We ran PET-OMAD-S (machine-learned potential) on Ru$_{4}$AlGe$_{3}$ in Im$\bar{3}$m and found that its shear modulus (VRH average) is 91.93 GPa, its E$_{Hill}$ is 241.3 GPa, its frequency of the highest optical mode at Γ in the computed cell is 315.4 1/cm, its enthalpy of mixing ΔH$_{mix}$ from the Pm$\bar{3}$m end members RuAl and RuGe is -42.21 meV/atom, its VRH Poisson's ratio is 0.313 and its longitudinal wave speed c$_{L}$ in a polycrystal is 5.768 km s⁻¹.